{"formula": "freestanding (-201)-oriented film of θ-phase Al2O3 (C2/m, 6 cation layers thick)", "case": "2×1 slab with H2O adsorbed on both sides, 2 per 41 Å² on each, indexed to a 11.8 × 2.9 × 5.6 Å cell", "xc": "one-shot HSE06 on r²SCAN+rVV10 orbitals and geometries", "remark": "this method missed its lab check; sensitive to the arrangement of H; the k-mesh can miss a band edge", "depth of the bulk valence band maximum below the average of the two surface vacuum levels [eV]": 8.88}
{"formula": "freestanding (100)-oriented nonpolar Pbcn Hf0.5Zr0.5O2 thin film with a thickness of 6 cation layers", "case": "Miller indices referred to a 4.9 × 5.7 × 5.2 Å cell, alternating Hf and Zr planes, 1 HF adsorbed per 30 Å² cell on each surface", "xc": "HSE06 on r²SCAN+rVV10 geometries", "remark": "not checked against measurements; sensitive to the arrangement of H; the k-mesh can miss a band edge", "VBM depth below the mean vacuum level of the two faces [eV]": 8.89, "electron affinity χ (two-surface average) [eV]": 2.83, "calculated E_g (counting any surface states) [eV]": 6.07}
{"formula": "isolated SnO2(001) slab of 3 cation planes built from the α-PbO2-like Pbcn phase", "case": "4.7 x 5.7 x 5.2 Å reference cell for hkl, uncovered surfaces", "xc": "r²SCAN+rVV10", "remark": "not checked against measurements; the k-mesh can miss a band edge", "VBM depth below the mean vacuum level of the two faces [eV]": 7.52, "electron affinity χ (two-surface average) [eV]": 6.34, "calculated E_g (counting any surface states) [eV]": 1.18}
{"formula": "a free-standing (112) film of 8 cation layers cut from tetragonal (P42/nmc) HfO2", "case": "indexed on a 3.6 × 3.6 × 5.2 Å cell, with 1 × (3 O replaced by 2 N) on each face per 36 Å² cell", "xc": "HSE06 on r²SCAN+rVV10 geometries", "remark": "not checked against measurements; it may have no barrier to the lower form; only metastable; the k-mesh can miss a band edge", "VBM depth below the mean vacuum level of the two faces [eV]": 6.00, "electron affinity χ (two-surface average) [eV]": 1.38}